## LuCuSi in P63mc, (0001)-plane biaxial strain: +1%
hybrid DFT (HSE06) results
lowest zone-center optical phonon frequency (negative if imaginary): 101.2 cm^-1

## GaBiSe in P21/m
r2SCAN+D3(BJ) results
calculated E_g (direct): 0.722 eV

## ordered KTa0.5Nb0.5O3 in R3m
DFT (r2SCAN) results
remark: without LO-TO splitting
ω_max(Γ): 915 cm^-1

## Fe8Sb3As in I4mm
r2SCAN+rVV10 results
magnetization M: 1.81 μB per atom

## InGa2BAs4 in R3m, -1.6% biaxial strain in the (0001) plane
DFT-PBEsol results
remark: without LO-TO splitting
ω_max(Γ): 615 cm^-1

## RbAlSbH in R3m
AK13 results
electron band mass: 0.21 m0

## Li2RaGeSe4 in I-42m
DFT (r2SCAN) results
heat of formation: -1.31 eV/atom

## CuIn2PSe2 in I-4m2
DFT-PBEsol results
bulk modulus B: 64 GPa

## PdAg in Pm-3m
PET-OMAD-S (machine-learned potential) results
average volume per atom: 15.6 Å³ per atom

## wurtzite GaN in P63mc
PBE0 results
calculated bandgap: 3.92 eV
experiment: band gap = 3.5 eV (hexagonal, 0 K)

## ordered Mg0.2Cd0.8Te in I-4m2
AM05 results
calculated bandgap: 1.03 eV

## Cs2NaAsBrCl5 in I4mm
r2SCAN+D3(BJ) results
remark: doubtful: it includes the strain energy of another functional's geometry
enthalpy of mixing ΔH_mix from the Fm-3m end members Cs2NaAsBr6 and Cs2NaAsCl6: 3.296 meV/atom